Relaxed structures from a DFT study of B on Si's site next to Si on N's site in Si3N4 (P63/m); on the N site with 3 Si at a mean 1.73 Å

They can include metastable forms, forms that only their symmetry keeps from distorting, and reference structures, such as a clean host or a free molecule. Many lattices were held, and may come from another functional. Learned potentials proposed many of the starting structures, and made any amorphous part.

A supercell with the defect (1 B, 95 N and 72 Si atoms, charge +1, net moment 1 μB), relaxed in HSE06:
168
Lattice="0 -13.173 0 11.4082 -6.5865 0 -3.8027 6.5865 11.6245" pbc="T T T"
N 8.694 -15.389 0.724
B 5.856 -14.388 0.729
Si 10.052 -14.324 0.727
N 5.347 -12.968 0.729
N 8.977 -11.214 0.724
N 1.386 -11.124 0.718
Si -0.225 -10.486 0.724
Si 7.404 -10.496 0.718
N 0.007 -8.783 0.735
N 7.618 -8.79 0.715
N 4.825 -8.739 0.73
Si 1.598 -8.135 0.732
Si 9.199 -8.109 0.714
Si 6.247 -7.751 0.72
N 1.363 -6.417 0.725
N 9.028 -6.383 0.722
N 5.226 -4.859 0.714
Si 3.635 -4.266 0.745
N 0.907 -2.144 0.714
Si 2.163 -0.973 0.74
Si 3.965 -2.145 1.265
N 6.352 -14.975 2.074
N 10.404 -17.594 2.188
Si 7.866 -15.852 2.156
N 9.998 -13.382 2.184
N 2.171 -13.252 2.215
Si 5.206 -11.988 2.165
Si 9.799 -11.664 2.18
Si 2.187 -11.535 2.195
N 3.815 -10.965 2.167
N 6.598 -10.973 2.182
Si 4.028 -9.242 2.188
N 2.43 -8.56 2.2
N 10.012 -8.566 2.184
N 6.255 -6.836 2.202
Si 1.312 -5.511 2.198
Si 9.005 -5.44 2.18
Si 6.071 -5.131 2.183
N 2.785 -4.619 2.203
N -0.013 -4.409 2.18
N 7.621 -4.389 2.177
Si 0.169 -2.698 2.177
N 3.822 -2.175 3.203
Si 5.495 -14.615 3.542
N 8.638 -15.36 3.628
Si 10.029 -14.321 3.642
N 5.196 -12.936 3.619
N 8.98 -11.216 3.637
Si 7.404 -10.499 3.641
N -0.014 -8.781 3.649
Si 9.195 -8.107 3.64
N 9.023 -6.381 3.637
N 5.206 -4.613 3.611
Si 3.6 -3.998 3.579
N 1.027 -2.21 3.618
Si 2.339 -1.098 3.582
N 1.386 -11.109 3.666
Si -0.227 -10.485 3.651
N 4.82 -8.758 3.652
N 7.616 -8.793 3.659
Si 1.583 -8.136 3.666
Si 6.239 -7.764 3.655
N 1.353 -6.421 3.665
N 2.793 -4.4 5.049
N 6.219 -1.968 5.017
Si 5.183 -12.001 5.087
Si 2.213 -11.632 5.088
N 3.804 -10.972 5.089
N 6.591 -10.999 5.088
Si 4.009 -9.253 5.107
N 2.422 -8.56 5.127
N -1.413 -6.796 5.098
N 6.197 -6.797 5.094
Si 1.375 -5.444 5.089
Si 8.991 -5.435 5.092
Si -1.591 -5.073 5.09
Si 6.024 -5.075 5.086
N 0.003 -4.397 5.088
N 7.607 -4.394 5.081
Si 0.209 -2.685 5.087
Si 7.823 -2.683 5.068
N -1.366 -1.969 5.086
N 2.4 -0.209 5.052
N -1.021 2.178 5.104
N 3.805 -2.197 6.421
N 8.613 -15.344 6.524
N 5.211 -12.968 6.523
N 1.372 -11.216 6.544
N 8.984 -11.208 6.54
Si 7.4 -10.499 6.541
N 7.607 -8.783 6.543
Si 9.2 -8.106 6.541
N 1.425 -6.379 6.55
N 9.023 -6.38 6.543
N 5.182 -4.616 6.529
Si 3.599 -3.917 6.516
N 1.024 -2.181 6.53
Si 5.397 -1.515 6.494
Si 2.419 -1.158 6.511
Si -0.211 -10.501 6.559
N -0.002 -8.783 6.591
N 4.809 -8.756 6.562
Si 1.593 -8.108 6.591
Si -1.385 -7.743 6.551
Si 6.221 -7.746 6.551
Si 5.185 -12.018 7.983
N 3.802 -10.981 7.988
N 6.588 -11.002 7.987
Si 4.002 -9.261 8.018
N -1.406 -6.8 8.01
N 6.192 -6.794 7.996
Si 1.384 -5.429 7.996
Si -1.587 -5.065 7.993
Si 6.018 -5.072 7.987
N 0.004 -4.392 7.991
N 2.79 -4.409 7.97
N 7.607 -4.393 7.985
Si 0.211 -2.676 7.988
Si 7.813 -2.678 7.976
N -1.37 -1.969 7.989
N 6.226 -1.972 7.951
N 2.406 -0.217 7.966
Si -2.419 1.152 7.999
Si 2.217 1.511 7.989
N -1.013 2.183 8.021
N 2.407 -8.559 8.069
Si 7.39 -10.493 9.438
N 7.598 -8.782 9.449
Si 6.22 -7.742 9.449
N -2.415 -4.566 9.428
N 5.181 -4.627 9.437
Si 3.603 -3.918 9.423
N 1.024 -2.179 9.436
N 3.814 -2.211 9.377
Si -2.214 -1.534 9.442
Si 5.39 -1.52 9.41
Si 2.438 -1.182 9.412
N -2.42 0.187 9.436
N 5.216 0.204 9.432
N -2.789 4.397 9.438
N 4.819 -8.767 9.461
Si -1.397 -7.738 9.472
N 1.399 -6.365 9.458
N 1.391 1.958 9.454
Si -0.198 2.658 9.481
N 0 -8.782 9.629
Si 1.606 -8.079 9.558
Si 5.195 -12.02 10.889
N 3.811 -10.973 10.895
N 6.599 -11.01 10.894
Si 4.021 -9.251 10.925
N 6.195 -6.794 10.901
N -1.519 -6.725 10.878
Si 1.405 -5.42 10.901
Si 6.004 -5.076 10.894
Si -1.595 -4.994 10.887
N 0.019 -4.386 10.918
N 2.795 -4.39 10.883
N 7.598 -4.402 10.896
Si 0.226 -2.665 10.898
Si 7.777 -2.689 10.872
N -1.365 -1.973 10.897
N 6.204 -1.981 10.867
N 2.459 -0.254 10.862
Si -2.46 1.113 10.894
Si 2.262 1.455 10.87
N -1.007 2.064 10.899
N 2.487 -8.42 11.036
